crystal; symmetry; case; method; average volume per atom [Å³/atom]
cubic perovskite calcium hafnate; -; at 9 GPa; PET-OMat-S+D3(BJ) (machine-learned potential); 13.0
trigonal Ba3ZrTi2O9; P-3m1, trigonal; -; PET-MAD-S 1.6+D3(BJ) (machine-learned potential); 13.3
Hf3TiN4; Pm-3m; +0.5% uniaxial strain along [111]; SevenNet-l3i5 (machine-learned potential); 11.3
tetragonal ordered In0.5Ga0.5Te; I4/mcm, tetragonal; -; PET-OMAD-S (machine-learned potential); 28.4